Calculated properties

Crystal & Case & Theory & Remark & Ga 2p BE shift vs. mean Ga BE of the defect-free film [eV] \\
\hline
a-GaZnO (Ga:Zn = 1:2) & Ga atom (neighbours O at 1.81, 1.84, 1.84 and 1.89 Å; nearest metal Zn at 2.74 Å), pristine, quenched model 4 & LAK ΔSCF on r2SCAN geometries & not checked against measurements; a learned potential made the glass & -0.12 \\